We ran r²SCAN on Sb incorporated on the Mo sublattice (site 3 of 3) in W<sub>3</sub>Mo<sub>3</sub>Cr<sub>2</sub>N<sub>8</sub> [P3m1] (16.7% Sb doping) and found that its density of states within about 0.4 eV of the Fermi level is 0.459 states/eV per atom.
We ran HSE06 on YLu<sub>2</sub>TaO<sub>7</sub> [Cmcm] and found that its calculated widest gap near the Fermi level is 5.098 eV and its calculated gap between filled and empty levels is 5.098 eV.
When the (110) surface of SrRhAuGa<sub>2</sub> [P4/nmm] (8.7-Å-thick slab) is calculated with HSE06 (remark: doubtful: it includes the strain energy of another functional's geometry), the surface energy is 1.07 J/m2.
We ran MS0 on Au incorporated on the Ge sublattice in phenacite-type trigermanium tetranitride (1 in every 18 substituted) (remark: doubtful: it includes the strain energy of another functional's geometry) and found that its substitution energy is 7.03 eV.
We ran PBEsol on Rh<sub>4</sub>Co [C2/m] and found that its density of states within about 0.4 eV of the Fermi level is 1.333 states/eV per atom, its spin polarisation near the Fermi level is -6.40 %, its shear modulus (Hill average) is 162.6 GPa, its Young's modulus (Hill average) is 408.3 GPa, its largest spin moment on one atom is 1.708 μB and its Poisson's ratio (Hill average) is 0.255.
When Zr<sub>6</sub>AuBi<sub>2</sub> [P31m] is calculated with LDA (VWN), the density of states within about 0.4 eV of the Fermi level is 0.786 states/eV per atom.
When the (0001) surface of Ta<sub>5</sub>Mo<sub>2</sub> [R-3m] (19.5-Å-thick slab) is calculated with r²SCAN, the work function is 3.61 eV.
When the (10-10) surface of Ti<sub>6</sub>Pb<sub>2</sub>O [P-3m1] (15.4-Å-thick slab) is calculated with vdW-DF2, the work function is 4.32 eV.
When Se incorporated on the Al sublattice in B8 aluminum monophosphide (1 in every 18 substituted) is calculated with MS-PBEl, the density of states within about 0.4 eV of the Fermi level is 0.089 states/eV per atom.
When the (100) surface of Mn<sub>2</sub>Pd<sub>6</sub>Ag [C2/m] (12.3-Å-thick slab) is calculated with r²SCAN (remark: not the ground state), the work function is 4.33 eV.
We ran MACE-MPA-0 (machine-learned potential) on V<sub>2</sub>SnO<sub>6</sub> [Cm] and found that its bulk modulus is 128 GPa.
When the (010) surface of VPd<sub>11</sub> [Cmmm] (5.8-Å-thick slab) is calculated with r²SCAN, the surface energy is 1.67 J/m2.